We ran GGA-PBEsol on the (0001) face of Pd2Mo [No. 166] (13.5 Å thin film) and found that its E_surf is 1.38 J/m2.